When MgCoCrO4 (space group Imma) is calculated with r²SCAN, the bulk modulus K is 200 GPa.
We ran the study of a defect in DD-RSH-CAM (with r2SCAN's lattice and size correction) on a phosphorus-for-sulfur substitution in Cu2CdSiS4 (space group Pc, #7) and found that its EC − ED (DD-RSH-CAM) is 3.15 eV, its defect acceptor ionization energy EA − EV from DD-RSH-CAM is 1.52 eV and its deepest defect level from the nearest band edge (DD-RSH-CAM) is 1.52 eV.
When NaPtGa2 (space group Pnma, #62) is calculated with r2SCAN+rVV10, the heat of formation is -0.51 eV/atom.
When KGd3O2NI3 (space group C2/m, #12) (site: Gd3) is calculated with PBEsol, at the ground state's structure, the estimated depth of the Ce³⁺ 5d level below the conduction band edge is 0.20 eV.
We ran r²SCAN on V4Mn3Co (space group R-3m) and found that its V/N is 12.2 Å^3/atom.
When LaSiO3F (space group P-62c, #190) is calculated with r²SCAN, the magnetization M is 0.00 μB/atom.
We ran HSE on RaO (radium oxide) (space group F-43m, #216) and found that its computed smallest direct band-gap energy Eg,dir is 4.02 eV.
When ZnMoTeO6 (space group P21212, #18) is calculated with r²SCAN, the theoretical density is 5.37 g/cc, the energy relative to the most stable decomposition products is 4 meV per atom and the atomisation energy per atom is 4.61 eV/atom. As measured, it has a density of 5.412 g/cm³ (orthorhombic, from X-ray cell).